First-principles data

DFT (PBEsol) predicts that trigonal PdPtRb4C4 (P-3m1, No. 164) has a length of lattice vector a of 5.339 Å, a cell length c of 10.43 Å, a calculated density of 4.457 g/cm³, a nearest-neighbor distance averaged over all atoms of 2.155 Å and a min. internuclear distance of 1.274 Å.